DFT results

rhombohedral At₂FLa (space group R3m, #160); PET-MAD-S 1.6+D3(BJ) (machine-learned potential); enthalpy of formation -2.60 eV atom⁻¹
rhombohedral B₂Mo, tungsten substituting for molybdenum, 1/8 substitution; DFT-r2SCAN; ΔE_sub 0.28 eV